Q: What does rev-vdW-DF2 give for dissociation of adsorbed Ru(dmpd)2 into adsorbed Ru(CH3C(CH)CHC(CH2)CH3)(dmpd) and adsorbed H on Ru(10-15) carrying 5.9 preadsorbed CO per nm² (1.69 nm² cell, dmpd: 2,4-dimethylpentadienyl) (remark: this method missed its lab check on clean surfaces' barriers)?
A: The reaction barrier measured from the adsorbed reactant is 0.03 eV.

Q: What does r2SCAN+rVV10//rev-vdW-DF2 give for the reaction IrCl* → Ir* + Cl* on Ir(111) precovered with 3.9 N per nm² (1.03 nm² cell) (remark: the same calculation in rev-vdW-DF2 missed its lab check on clean surfaces' barriers)?
A: The reaction barrier measured from the adsorbed reactant is 1.39 eV, the reverse activation energy relative to the separately adsorbed products is 0.37 eV and the transition-state destabilisation relative to the clean surface, both energies referenced to the gas (positive = less stable) is 0.89 eV.

Task: estimate the r2SCAN+rVV10//rev-vdW-DF2 result for the reaction Rh(CH2CHCHCH2)(Cp)* → Rh(Cp)* + CH2CHCHCH2* on Rh(211) precovered with 7.9 NH per nm² (1.78 nm² of surface per periodic cell) (remark: the same calculation in rev-vdW-DF2 missed its lab check on clean surfaces' barriers; the slab's lower magnetic state isn't used).
Answer: reaction barrier measured from the adsorbed reactant 0.42 eV and ETS − E(gas-phase reactant) -0.76 eV